Simulation summary

r2SCAN meta-GGA gives the AsCr (10-10) surface in P63/mmc, No. 194 (remark: on (10−10), O next to Cr, H to As and Cr) an activation barrier Ea for H2O(ads) dissociation calculated with the r2SCAN functional of 0.48 eV.

r2SCAN meta-GGA predicts that the (10-14) surface of LaNi2Si in R-3m (remark: on (10−14), O next to La, H to La and Ni) has an activation barrier Ea for H2O(ads) dissociation calculated with the r2SCAN functional of 0.14 eV, a r2SCAN transition-state energy for H2O dissociation of -0.73 eV and an energy of dissociatively adsorbed H2O with adjacent fragments, using the r²SCAN functional of -2.43 eV.

r2SCAN meta-GGA gives the (11-23) surface of V3N2 in R-3c (remark: on (11−23), O next to V, H to N and V) an activation barrier Ea for H2O(ads) dissociation calculated with the r2SCAN functional of 0.10 eV.

r2SCAN meta-GGA predicts that the NSnZr3 (130) surface in Cmcm, No. 63 (remark: on (130), next to Zr) has an activation barrier Ea for H2O(ads) dissociation calculated with the r2SCAN functional of 0.27 eV, an energy of dissociatively adsorbed H2O with adjacent fragments, using the r²SCAN functional of -2.78 eV and a r2SCAN transition-state energy for H2O dissociation of -0.685 eV.